Simulation summary

With r²SCAN+rVV10, we obtain for a surface Ti atom (bonded to 5 O, and to O of the adsorbate; 0.7 Å below the adsorbate-free surface's top heavy atom) beside intact adsorbed H2O2 on bare (101) surface of anatase TiO₂ (at a coverage of 0.86/nm²) a shortest Ti-O bond distance of 1.82 angstrom, a distance from Ti to its farthest bonded O neighbor of 2.08 angstrom and a titanium–oxygen bond distance to the adsorbate of 2.25 angstrom.